DFT results

DD-r²SCANH with spin-orbit coupling predicts that Zn2Si2As3P (C2) has a difference between the lowest direct and fundamental band gaps (E_dir − E_g) in DD-r2SCANH of 0.00 eV.

hybrid DFT (HSE06) gives Ag2Al2Te3Se (C2) a calculated smallest direct gap of 2.07 eV.

r²SCAN+rVV10 gives NaLaMgTeO6 (P21/m) a total magnetic moment per atom of 0.00 μ_B/atom.

DFT (r2SCAN) predicts that Fe2Al (C2/m) has a heat of formation of -0.18 eV per atom.

DFT (r2SCAN) predicts that La3GaC (Pm-3m) has a B_0 of 58 GPa.

DFT (r2SCAN) gives Ir5Pd (Cmmm) a total magnetic moment per atom of 0.00 μ_B/atom.

DFT (r2SCAN) gives a neutral Zn vacancy in Ag2Zn7 (Cmcm) a vacancy-induced Δμ_tot of 0.00 Bohr magnetons.

DFT (r2SCAN) predicts that the (0001) surface plane of Mo2Fe3Si (P63/mmc) has a specific surface energy of 2.90 J/m2.

hybrid DFT (HSE06) predicts that SrGeTeO6 (P312) has a calculated smallest direct gap of 5.43 eV and a mass density of 5.25 g cm⁻³.

an optimally tuned hybrid (PBE-based, with a spin-orbit correction) gives spinel MgRh2O4 a calculated lowest direct band gap minus fundamental band gap from the optimally tuned hybrid of 0.00 eV.

DFT (r2SCAN) gives Ho2Ni3Ga5 (Cmc21) a V/N of 16.0 Å³/atom.

DFT (r2SCAN) predicts that OsW23N48 (C222) has a heat of formation of -0.24 eV per atom.

DFT (r2SCAN) gives ThMgPb (I4/mmm) a calculated band-gap energy of 0.00 eV.

hybrid DFT (HSE06) predicts that MgZrO3 (I4/mcm) has a calculated smallest direct gap of 3.59 eV, a calculated electronic band gap E_g with SOC included of 3.57 eV, a mass density of 4.39 g cm⁻³ and an energy relative to competing phases of 426 meV atom⁻¹.

DFT (r2SCAN) predicts that the (001) surface plane of Cu9Ag (Pmmm) has a work function of 4.28 eV.

DFT (r2SCAN) gives the (10-2) surface plane of Cs2Cd2O3 (P21/c) a specific surface energy of 0.40 J/m2.